{"compound": "Ti3N2O3", "space_group": "Cmcm", "system": "at the lattice parameters of Zr3N2O3", "method": "PBE0", "calculated band gap [eV]": 4.0}